First-principles data

1. hexagonal BaPtTe (space group P6_3/mmc): r2SCAN meta-GGA a-axis length 4.667 Å, lattice parameter c 9.289 Å
2. rhombohedral Co3Cu5 (space group R-3m): DFT (PBEsol) a-axis length 2.475 Å, lattice parameter c 49.67 Å
3. ζ-Nb2O5, substitutional lanthanum on the niobium site, 1 in 8: HSE06 hybrid DFT a-axis length 12.90 Å, unit-cell edge length b 4.966 Å, lattice parameter c 5.707 Å, mean distance between the dopant and its 6 nearest neighbours 2.403 Å, volume change per atom 4.229 %
4. hexagonal W3MoSe8 (space group P-6m2): r²SCAN+D3(BJ) a-axis length 3.300 Å, lattice parameter c 26.11 Å
5. ZrGe2Si3N8 (space group Imm2): r2SCAN meta-GGA a-axis length 5.743 Å, unit-cell edge length b 5.822 Å, lattice parameter c 8.181 Å
6. tetragonal MgTi2Sn (space group P4/mmm), substitutional lead on the magnesium site, 25% Pb: r2SCAN meta-GGA a-axis length 4.218 Å, lattice parameter c 4.260 Å, mean distance between the dopant and its 12 nearest neighbours 3.021 Å, volume change per atom 1.659 %
7. tetragonal ScGeNbO6 (space group P4_2nm), substitutional zirconium on the niobium site, 1 in 4: r2SCAN meta-GGA a-axis length 4.668 Å, lattice parameter c 9.190 Å, mean distance between the dopant and its 6 nearest neighbours 2.087 Å, volume change per atom 1.227 %
8. trigonal Co7Ag5Cu2 (space group P3m1), substitutional gold on the copper site (site 1 of 2), 25% Au: DFT (PBEsol) a-axis length 2.650 Å, lattice parameter c 30.32 Å, mean distance between the dopant and its 12 nearest neighbours 2.762 Å, volume change per atom 1.697 %
9. PdAu14In (space group Amm2): r2SCAN meta-GGA a-axis length 9.610 Å, unit-cell edge length b 5.773 Å, lattice parameter c 10.12 Å
10. tetragonal Ti6RuCo3Cu2 (space group P4mm), substitutional silver on the ruthenium site, 1 in 4: r2SCAN meta-GGA (remark: doubtful) a-axis length 3.030 Å, lattice parameter c 18.28 Å, mean distance between the dopant and its 8 nearest neighbours 2.712 Å, volume change per atom 0.690 %
11. MgNiIn5 (space group P4/mmm): r2SCAN meta-GGA a-axis length 4.507 Å, lattice parameter c 7.590 Å
12. cubic Ta3Al2C (space group P4_132), substitutional beryllium on the aluminum site, 12.5% Be: r2SCAN meta-GGA a-axis length 7.035 Å, mean distance between the dopant and its 12 nearest neighbours 2.827 Å, volume change per atom -1.020 %